Bi_2 on Ru(0001) with every fcc hollow filled by H, lowest flat-lying form; r2SCAN+rVV10; d_min(Bi-Bi) in the cluster 3.16 angstrom; minimum distance to surface Ru atoms 2.70 angstrom; overall charge state of the cluster from Bader charge analysis 0.67 e; Hirshfeld net spin population N↑ − N↓ of the cluster 0.0 Bohr magnetons; E_adh (vs. isolated cluster at its as-adsorbed geometry, positive if bound) 4.21 eV
a 3-atom Bi cluster on hydroxylated monoclinic HfO2(-111), with 2.3 terminal OH and 2.3 bridging OH per nm², lowest heaped or upright form; r2SCAN+rVV10; d_min(Bi-Bi) in the cluster 2.92 angstrom; minimum distance to surface O atoms 2.28 angstrom; overall charge state of the cluster from Bader charge analysis 0.13 e; Hirshfeld net spin population N↑ − N↓ of the cluster 0.8 Bohr magnetons; E_adh (vs. isolated cluster at its as-adsorbed geometry, positive if bound) 1.31 eV
6-atom bismuth cluster on the (111) surface of rhodium, lowest heaped or upright form; GGA-PBEsol; d_min(Bi-Bi) in the cluster 2.79 angstrom; minimum distance to surface Rh atoms 2.59 angstrom; overall charge state of the cluster from Bader charge analysis 1.46 e; Hirshfeld net spin population N↑ − N↓ of the cluster 0.0 Bohr magnetons; E_adh (vs. isolated cluster at its as-adsorbed geometry, positive if bound) 9.86 eV
adsorbed Bi3 cluster on the basal plane of monolayer 1T-SnS2, lowest flat-lying form; r2SCAN+rVV10; d_min(Bi-Bi) in the cluster 2.86 angstrom; minimum distance to surface S atoms 2.82 angstrom; overall charge state of the cluster from Bader charge analysis 0.69 e; Hirshfeld net spin population N↑ − N↓ of the cluster 0.0 Bohr magnetons; E_adh (vs. isolated cluster at its as-adsorbed geometry, positive if bound) 1.20 eV